Calculated properties

Compound, Case, Functional, Remark, Solute segregation energy to the lowest-energy site from a substitutional site in bulk Rh (negative if bound) [eV]
Ta-doped Rh Σ5 (210)[001] symmetric tilt grain boundary (fcc), one solute atom per 0.81 nm², r2SCAN meta-GGA, this method missed its lab check, -0.10